According to DFT-HSE06, Ag on Zr's site in monoclinic ZrO2 [P21/c] (charge -2, spin 1/2, about C1 symmetry, nucleus: Zr with 7 O at 1.99 to 2.28 Å, 3.71 Å from the atom with the most spin) (remark: hardly checked against measurements for such a metal; the isotropic part is numerically unsure by about 3 MHz; the isotropic part lacks core polarization) has a smallest-magnitude principal value of the ⁹¹Zr hyperfine tensor of -7.92 MHz, a zirconium-91 principal hyperfine coupling (intermediate in magnitude) of -8.65 MHz and a largest-magnitude principal value of the ⁹¹Zr hyperfine tensor of -12.1 MHz.